First-principles data

AgCl6In2Li3 in C2 / hybrid DFT (HSE06) (remark: doubtful: it includes the strain energy of another functional's geometry) / alloy formation enthalpy from the Immm parent compounds Li2InCl3 and Ag2InCl3 3.280 meV/atom